First-principles data

[PBE0-D3(BJ)//ωB97X-D3(BJ)] gas-phase dissociative electron attachment e⁻ + YMe2(OH) → YMe(OH) + CH3⁻ (remark: not checked against measurements): thermochemical reaction threshold ΔE(0 K) = 2.71 eV
[CCSD(T)//ωB97X-D3(BJ)] dissociative electron attachment to gas-phase RuOCl4 yielding O⁻ and RuCl4 (remark: not checked against measurements; some of this molecule's thresholds have a large triples correction; a ground state's spin is unsure): thermochemical reaction threshold ΔE(0 K) = 2.10 eV
[B2GP-PLYP-D3(BJ)//ωB97X-D3(BJ)] appearance of F⁺ from gaseous MoF4(OH) under electron impact (co-products: MoF3(OH) + 2 e⁻) (remark: not checked against measurements): thermochemical reaction threshold ΔE(0 K) = 21.70 eV
[PBE0-D3(BJ)//ωB97X-D3(BJ)] gas-phase ion-pair formation e⁻ + AlMe2I → AlMeI⁺ + CH3⁻ + e⁻ (remark: not checked against measurements): thermochemical reaction threshold ΔE(0 K) = 10.18 eV
[r2SCAN-D4//ωB97X-D3(BJ)] gas-phase dissociative electron attachment e⁻ + AlMeI2 → AlMeI + I⁻ (remark: not checked against measurements): thermochemical reaction threshold ΔE(0 K) = 0.46 eV
[B2GP-PLYP-D3(BJ)//ωB97X-D3(BJ)] gas-phase ion-pair process e⁻ + SbBr2(NH2) → SbBr2⁺ + NH2⁻ + e⁻ (remark: not checked against measurements): thermochemical reaction threshold ΔE(0 K) = 10.16 eV
[ωB97M-V//ωB97X-D3(BJ)] electron-induced dipolar dissociation of gaseous HfCl4(NH3) into Cl⁻ and HfCl3(NH3)⁺ (remark: not checked against measurements): thermochemical reaction threshold ΔE(0 K) = 7.45 eV
[PBE0-D3(BJ)//ωB97X-D3(BJ)] dissociative electron attachment to gas-phase BFCl2 yielding F⁻ and BCl2 (remark: not checked against measurements): thermochemical reaction threshold ΔE(0 K) = 3.69 eV
[r2SCAN-D4//ωB97X-D3(BJ)] ionizing electron–C7F8 collision in the gas phase that yields the C6F5 cation, a neutral CF3 fragment and 2 free electrons, parent molecule: octafluorotoluene (remark: a ground state's spin is unsure): thermochemical reaction threshold ΔE(0 K) = 13.64 eV
[r2SCAN-D4//ωB97X-D3(BJ)] appearance of O⁺ from gaseous RhO2 under electron impact (co-products: RhO + 2 e⁻) (remark: not checked against measurements): thermochemical reaction threshold ΔE(0 K) = 18.32 eV
[r2SCAN-D4//ωB97X-D3(BJ)] gas-phase dissociative ionization e⁻ + SiMe(NH2)3 → SiMe(NH2)2⁺ + NH2 + 2 e⁻ (remark: not checked against measurements): thermochemical reaction threshold ΔE(0 K) = 9.98 eV
[ωB97M-V//ωB97X-D3(BJ)] the gas-phase dissociative electron attachment e⁻ + MoBr2(CO)4 → MoBr2(CO)3⁻ + CO (remark: not checked against measurements): thermochemical reaction threshold ΔE(0 K) = -2.05 eV
[r2SCAN-D4//ωB97X-D3(BJ)] the gas-phase dissociative ionization e⁻ + SiCl2I → SiClI⁺ + Cl + 2 e⁻ (remark: not checked against measurements): thermochemical reaction threshold ΔE(0 K) = 12.02 eV
[ωB97M-V//ωB97X-D3(BJ)] gas-phase dissociative electron attachment e⁻ + YCl2(OiPr) → YCl2⁻ + OiPr (remark: not checked against measurements): thermochemical reaction threshold ΔE(0 K) = 3.55 eV
[r2SCAN-D4//ωB97X-D3(BJ)] gas-phase dissociative electron attachment e⁻ + CoH(chd) → Co(chd)⁻ + H, chd: 1,3-cyclohexadiene (remark: not checked against measurements; a ground state's spin is unsure): thermochemical reaction threshold ΔE(0 K) = 2.61 eV
[CCSD(T)//ωB97X-D3(BJ)] HfS⁺ + S + 2e⁻ channel in electron ionization of gaseous HfS2 (remark: not checked against measurements): thermochemical reaction threshold ΔE(0 K) = 12.04 eV